Simulation summary

HSE06 (VASP, on relaxed structures) run on silicon migration pathway O–Si(IV)–O at the interface between (111) silicon and SiO2 (model A, around site 16, 139° and 152° Si–O–Si angles) finished: defect formation energy relative to the atom in c-Si = 4.23 eV, ΔE of the hop = 0.634 eV, hopping barrier = 2.55 eV